First-principles data

r2SCAN predicts that PON (space group Ima2) has a net magnetic moment of 0.00 μB per atom.

r2SCAN+rVV10 predicts that cubic CrCsI₆Ni (space group F-43m, #216) has a net magnetic moment of 0.58 μB per atom.

the Bethe-Salpeter equation (on r2SCAN's bands) predicts that triclinic Cl₆NaPPd (space group P1, #1) has a binding energy of the lowest singlet exciton by the Bethe-Salpeter equation of 2.092 eV, a height of the first bright exciton above the lowest singlet of 1186 meV, a separation of the lowest singlet from the first that isn't dark of 284 meV, a total oscillator strength of the first bright exciton of 0.10 per nm³, a best-polarised oscillator strength of the first bright exciton of 0.3 per nm³ and a height of the lowest singlet exciton above the lowest triplet of 516.2 meV.

r2SCAN+rVV10, from the Fermi surface gives Ca2Tl8N (space group P-3m1) a mean plasma frequency of 4.46 eV.